Q: What does HSE06 give for C on Si's site with added H near the interface of SiO2 on the polar faces of 4H-SiC (0.8 Å into the 4H-SiC from interface 1, the Si face, (0001), of 4H-SiC against SiO2) (remark: one site in one model; the passivant doesn't stay bonded at the defect; this method missed its lab check)?
A: The Fermi contact term of the C-13 hyperfine interaction on the highest-spin-density atom, charge state 0 is 84.8 MHz.